First-principles data

formula	symmetry	case	theory	remark	shortest Zn-O bond (at the Zn core) [Å]	longest Zn-O bond (at the Zn core) [Å]
hexagonal OZn	P63mc, No. 186	90° basal-plane Shockley partial, b = 1/3⟨1-100⟩, line direction ⟨11-20⟩, slip plane (0001), lowest-energy core structure found, dislocation dipole array with core separation 15 Å	DFT (r2SCAN)	not checked against measurements; the cell has little or no gap, so it may not be converged	1.87	2.12